borophosphosilicate glass with a 3:2:14 molar ratio of boron to phosphorus to silicon (model composition Si28B6P4O75), reaction P-O + NH3 → P-NH2 + H-O of one molecule with one P-O bond, at one 1.57 Å bond picked as typical, with the attacked P bonded to 4 O, and the leaving O to 1 P and 1 Si at an angle of 138° to the bond, in the product
functional: r²SCAN+rVV10
remark: the glass is a bond-switching model
distance between the attacked P and the leaving O: 2.99 Å
distance between the attacked P and the N of the molecule: 1.61 Å
r(N_mol···H_transferred): 3.76 Å
distance d(O–H) between the leaving and transferred atoms: 1.00 Å

a free-standing (001) film of 10 cation layers cut from rutile (P42/mnm) TiO2, 2×2 cell, with 4 H2O taken up on each face per 84 Å² cell
functional: r²SCAN+rVV10
remark: not checked against measurements; sensitive to the arrangement of H; the k-mesh can miss a band edge
EA (bulk band edge, mean of both faces): 4.38 eV

the gas-phase dissociation Hmmp → mmp + H, parent molecule: 1-methoxy-2-methyl-2-propanol, mmp: 1-methoxy-2-methyl-2-propoxyl radical
functional: ωB97M-V//ωB97X-D3(BJ)
remark: not checked against measurements
bond cleavage energy at 0 K: 4.49 eV

wurtzite AlN with Be on 16.7% of the cation sites and Ti on 16.7% of the cation sites, stress-free, one quasi-random Al32Be8Ti8N48 cell
functional: r2SCAN meta-GGA
c-axis longitudinal acoustic velocity with piezoelectric stiffening: 9.58 km/s

a-InGaZnO4 at a low density of 4.75 g/cm³, O atom (bonded to 2 Ga and 1 Zn; 2.99 Å from the defect) at an O vacancy holding one H (charge +1; as H on metal; the missing O was bonded to 1 Ga and 3 Zn; nearest metals Ga at 1.7 Å, Zn at 2.0 Å, Zn at 2.3 Å, Zn at 2.6 Å and Ga at 3.8 Å)
functional: LAK on r²SCAN geometries
remark: such values missed their lab check; a learned potential made the glass
¹⁷O C_Q: 3.44 MHz

CH3C(CH2)(CH3)NH2* → CH3C(CH)(CH3)NH2* + H* on Cu(111)
functional: rev-vdW-DF2
remark: not checked against measurements
ΔrE for separately adsorbed species: 0.62 eV

surface reaction CCHCHC(C)CC_ads → CCHCHC(C)C_ads + C_ads over Ir(211)
functional: harmonic transition-state theory on optB88-vdW//rev-vdW-DF2
remark: the same calculation in rev-vdW-DF2 missed its lab check on barriers
log10(kf/s⁻¹) at 200 °C: -6.9
log10(kf/s⁻¹) at 300 °C: -3.4
log10(kf/s⁻¹) at 400 °C: -1.0
log10 kb (s⁻¹ per site, unit coverages) at 300 °C: -4.8

gaseous Ga(NCO)3⁻, doublet, anion of: tris(isocyanato)gallium
functional: ωB97X-D3(BJ)
center–ligand internuclear distance R(Ga–N): 1.919 Å
N–Ga–N interatomic angle: 105 deg

model of the native oxide film on cobalt, wurtzite CoO(0001) with bridging OH at a surface density of 5.7 nm⁻², bis(ethylcyclopentadienyl)ruthenium adsorbed on a full inhibitor layer of butanethiol (bound by BuSH + OH* → C4H9S* + H2O; 5.7 per nm²), 1.40 nm² cell
functional: transition-state theory on optB88-vdW//r²SCAN+rVV10
remark: not checked against measurements; this method nearly closes the oxide's gap; with estimated vibrations
log10 of the rate constant for non-dissociative desorption in s⁻¹ at 150 °C: 11.3
log10 of the rate constant for non-dissociative desorption in s⁻¹ at 250 °C: 12.6

Mg-substituted ZnO in the layered hexagonal phase, kept flat, with Mg at 50% cation-site occupancy, clamped to the wurtzite phase's (0001) plane at +1% biaxial strain, one quasi-random Zn24Mg24O48 cell
functional: r²SCAN+rVV10
remark: not checked against measurements
energy relative to the wz film: 115.0 meV per formula unit

SiCl4-adsorbed hydroxylated m-HfO2 (001) surface, 7.6 bridging OH groups/nm², coverage 0.95 per nm², intact
functional: r²SCAN+rVV10
net Bader charge of the adsorbate: 0.07 e
ΔE_vac on adsorption: 0.43 eV

strontium-doped wurtzite ZnO (4.17% of cation sites), stress-free, one quasi-random Zn46Sr2O48 cell, single domain
functional: DFT-LDA
remark: not checked against measurements
elastic stiffness coefficient c11 (Voigt notation): 210 GPa
elastic stiffness coefficient c12 (Voigt notation): 133 GPa
elastic stiffness coefficient c13 (Voigt notation): 120 GPa
elastic stiffness coefficient c33 (Voigt notation): 220 GPa
elastic stiffness coefficient c44 (Voigt notation): 36 GPa

SiO2(101) (α-cristobalite) with a surface hydroxyl density of 4.9 nm⁻² in the form of single silanols, etch step (*CH2)(*O)2SiF + H2O(g) → (*O)2SiF(OH) + *CH3 (H2O breaking the Si-C back bond; CH2 in place of one of the site's O neighbours), 1.63 nm² cell
functional: HSE06-D3(BJ)//r²SCAN+rVV10
remark: not checked against measurements
adsorption energy E_ads prior to reaction, with negative values for exothermic adsorption: -0.59 eV
ΔE_rxn (separated reactants → product): 0.03 eV

H interstitial at Si3N4/polar GaN interfaces, 5.4 Å into the GaN from interface 2, the N face, (000-1), of GaN against Si3N4, bonded to 1 Ga + 1 N at charge +1, bonded to 3 Ga at charge -1, Fermi level at the VBM of GaN, against H2 molecules
functional: HISS
remark: one site in one model; the H stays a proton, with its electrons on the stack's own atoms; not checked against measurements
E_f (q = 0): 2.91 eV

gas-phase dissociation Ta(NtBu)F2⁺ → Ta(NtBu)F + F⁺
functional: ωB97M-V//ωB97X-D3(BJ)
remark: not checked against measurements; spin-contaminated
energy of dissociation at 0 K: 16.11 eV

diamond cubic Si (Fd-3m), C on Si's site next to Zn on Si's site, net spin 1 μB at charge -1 and 0 μB at charge -2
functional: HISS + one-dimensional multiphonon theory with HSE06 coupling
remark: from an extrapolated curve; other routes probably dominate; such values missed their lab check badly, and real capture can be far faster
direct multiphonon-emission cross section for valence-band hole capture at 300 K, q = -2: 1.6e-20 cm²